Simulation summary

formula, space group, case, theory, remark, ε(0)
In2Al5As4P3, R3m, -0.5% biaxial strain in the (0001) plane, DFT (r2SCAN), -, 11
monoclinic ordered Na0.5Li1.5SrS2, Cm, -, DFT (r2SCAN), -, 9
LaSc2LuO6, P3m1, on the lattice of LaY2LuO6, DFT-PBEsol, -, 38
orthorhombic Al5Sb3Se3, Pmm2, -, DFT-PBEsol, doubtful, 11